* InGaZnO$_{4}$ in the amorphous state, Ga atom (bonded to 5 O; 3.12 Å from the defect) at an O vacancy holding two H (charge +2; as one H on metal and a hydroxyl; the missing O was bonded to 2 Ga and 1 Zn; nearest metals Ga at 2.0 Å, Zn at 2.1 Å, Ga at 2.5 Å, Ga at 3.1 Å and In at 3.4 Å): r2SCAN (remark: not checked against measurements; a learned potential made the glass; without the cell's charged background, about 0.2 eV higher per unit of positive charge; with the core hole its sign may differ) initial-state Ga 1s binding-energy shift (relative to its element's mean in the defect-free film) 0.08 eV, initial-state Ga 1s binding-energy shift (relative to the same atom without the defect) 0.06 eV